First-principles data

When hexagonal delafossite CuO2Sc (-1% uniaxial strain along [0001]) is calculated with DFT-r2SCAN, the E_strain is 1.273 meV atom⁻¹ and the axial stress under uniaxial loading (tensile positive) is -3.189 GPa.
We ran MS1 on zinc-blende mercuric selenide (F-43m, cubic) (-1% biaxial strain in the (111) plane) and found that its E_strain is 1.616 meV atom⁻¹ and its average in-plane stress (tensile positive) is -0.843 GPa.
When zinc-blende mercuric telluride (+2% uniaxial strain along [111], other dimensions held) is calculated with r²SCAN+rVV10, the E_strain is 2.950 meV atom⁻¹ and the axial stress under uniaxial loading (tensile positive) is 1.355 GPa.
When HfPt3S8 (P-3m1) (+3% biaxial strain in the (0001) plane) is calculated with MACE-MPA-0+D3(BJ) (machine-learned potential), the E_strain is 20.53 meV atom⁻¹ and the average in-plane stress (tensile positive) is 5.647 GPa.
We ran DFT-r2SCAN on AlZn3 (R-3m, rhombohedral) (-1.5% biaxial strain in the (0001) plane) (remark: doubtful: the k-mesh, or the interpolation on it, may be too coarse) and found that its E_strain is 1.073 meV atom⁻¹ and its average in-plane stress (tensile positive) is -0.261 GPa.
When Al2PAsO8 (Cmmm) (+3.6% shear strain between [001] and [100]) is calculated with PET-MAD-S 1.6 (machine-learned potential), the E_strain is 8.401 meV atom⁻¹ and the stress in shear is 8.852 GPa.
When PbSe6Sn5 (C2/m, monoclinic) (+1.2% shear strain between [001] and [010]) is calculated with PET-OMat-S (machine-learned potential), the E_strain is 0.304 meV atom⁻¹ and the stress in shear is 0.292 GPa.
We ran AM05 on Sc3ZrCu2 (P4/mmm) (+2.4% biaxial strain in the (001) plane) (remark: doubtful) and found that its E_strain is 8.907 meV atom⁻¹.
We ran PET-OMAD-S (machine-learned potential) on AlTa8 (I4/mmm, tetragonal) (-1% biaxial strain in the (001) plane) and found that its E_strain is 2.017 meV atom⁻¹ and its average in-plane stress (tensile positive) is -1.931 GPa.
We ran PET-MAD-S 1.6 (machine-learned potential) on AlGaPSb (Pmm2, orthorhombic) (+3% biaxial strain in the (010) plane) and found that its E_strain is 16.51 meV atom⁻¹ and its average in-plane stress (tensile positive) is 3.497 GPa.
When MgSeO4 (magnesium selenate) (I-4, tetragonal) (+0.75% biaxial strain in the (001) plane) is calculated with DFT-r2SCAN, the E_strain is 0.100 meV atom⁻¹ and the average in-plane stress (tensile positive) is 0.117 GPa.
When ε-iron monosilicide (P2_13, cubic) (+2% biaxial strain in the (001) plane) is calculated with DFT-r2SCAN, the E_strain is 12.25 meV atom⁻¹ and the average in-plane stress (tensile positive) is 8.969 GPa.
When zinc-blende gallium(III) antimonide (+2% biaxial strain in the (001) plane, other dimensions held) is calculated with DFT-r2SCAN, the E_strain is 8.468 meV atom⁻¹ and the average in-plane stress (tensile positive) is 2.240 GPa.
When Cd5S2Se3 (R3m) (+1% biaxial strain in the (0001) plane) is calculated with vdW-DF2, the E_strain is 1.135 meV atom⁻¹ and the average in-plane stress (tensile positive) is 0.707 GPa.
When TiPt4Al (Cmmm) (+3% biaxial strain in the (001) plane) is calculated with EAM (force field) (remark: doubtful: it relaxed to a cell whose proportions differ from the given one's by over 8%), the E_strain is 10.98 meV atom⁻¹ and the average in-plane stress (tensile positive) is 3.322 GPa.
We ran r²SCAN+D4 on CdS (cadmium(II) sulfide) (P4_2/mnm, tetragonal) (-3.6% uniaxial strain along [110]) and found that its E_strain is 4.122 meV atom⁻¹ and its axial stress under uniaxial loading (tensile positive) is -1.338 GPa.
When cubic potassium trifluorozincate (+3% biaxial strain in the (001) plane) is calculated with PET-OMAD-S (machine-learned potential), the E_strain is 9.869 meV atom⁻¹ and the average in-plane stress (tensile positive) is 3.706 GPa.
We ran DFT-r2SCAN on Ge5SiSn2 (P3m1, trigonal) (+3% uniaxial strain along [0001], other dimensions held) and found that its E_strain is 9.853 meV atom⁻¹ and its axial stress under uniaxial loading (tensile positive) is 4.014 GPa.
We ran DFT-r2SCAN on Mg2Ga3AlO8 (R3m) (-1.5% biaxial strain in the (0001) plane) and found that its E_strain is 5.981 meV atom⁻¹ and its average in-plane stress (tensile positive) is -6.487 GPa.
We ran DFT (LDA) on N4WZn3 (I-42m, tetragonal) (-2% biaxial strain in the (100) plane) and found that its E_strain is 5.892 meV atom⁻¹ and its average in-plane stress (tensile positive) is -4.065 GPa.
We ran SevenNet-0 (machine-learned potential) on As3GaIn3Sb (Amm2, orthorhombic) (+3.6% biaxial strain in the (100) plane, other dimensions held) and found that its E_strain is 21.50 meV atom⁻¹ and its average in-plane stress (tensile positive) is 2.963 GPa.
We ran DFT-PBEsol on Cu3La6Ni (Amm2, orthorhombic) (+0.5% uniaxial strain along [010]) and found that its E_strain is 0.104 meV atom⁻¹ and its axial stress under uniaxial loading (tensile positive) is 0.263 GPa.
When S2Sb (C2/m, monoclinic) (-1% biaxial strain in the (001) plane) is calculated with optB86b-vdW, the E_strain is 1.411 meV atom⁻¹ and the average in-plane stress (tensile positive) is -0.954 GPa.
We ran r²SCAN+D3(BJ)-ATM on LN-type zinc metatitanate (-4.5% uniaxial strain along [0001]) and found that its E_strain is 14.29 meV atom⁻¹ and its axial stress under uniaxial loading (tensile positive) is -9.948 GPa.
When Pb3S2Se3Sn2 (R3m, rhombohedral) (-1% biaxial strain in the (11-20) plane) is calculated with r²SCAN+rVV10, the E_strain is 1.769 meV atom⁻¹ and the average in-plane stress (tensile positive) is -1.079 GPa.
We ran DFT-PBEsol on α-gallia (R-3c, rhombohedral) (+1.5% uniaxial strain along [1-100]) and found that its E_strain is 1.838 meV atom⁻¹ and its axial stress under uniaxial loading (tensile positive) is 4.006 GPa.
When Si4GeSn3 (Cm) (-3% uniaxial strain along [100], other dimensions held) is calculated with DFT-r2SCAN, the E_strain is 10.09 meV atom⁻¹ and the axial stress under uniaxial loading (tensile positive) is -4.312 GPa.
We ran rVV10 on W3MoS4O4 (Pm) (-3% uniaxial strain along [100], other dimensions held) and found that its E_strain is 14.56 meV atom⁻¹ and its axial stress under uniaxial loading (tensile positive) is -10.63 GPa.
We ran PET-OMat-S (machine-learned potential) on epsilon-dititanium nitride (P4_2/mnm, tetragonal) (+1.5% uniaxial strain along [110], other dimensions held) and found that its E_strain is 2.846 meV atom⁻¹ and its axial stress under uniaxial loading (tensile positive) is 4.370 GPa.
When F6LiTlZr (P312, trigonal) (-1.5% biaxial strain in the (0001) plane) is calculated with MACE-MPA-0 (machine-learned potential), the E_strain is 1.389 meV atom⁻¹ and the average in-plane stress (tensile positive) is -0.829 GPa.
We ran PET-OMAD-S (machine-learned potential) on zinc-blende gallium(III) nitride (F-43m, cubic) (+2.4% biaxial strain in the (110) plane, other dimensions held) and found that its E_strain is 17.06 meV atom⁻¹ and its average in-plane stress (tensile positive) is 9.480 GPa.
We ran DFT-r2SCAN on CdHg5S2Se4 (P1, triclinic) (+1% biaxial strain in the (001) plane, other dimensions held) and found that its E_strain is 2.011 meV atom⁻¹ and its average in-plane stress (tensile positive) is 1.118 GPa.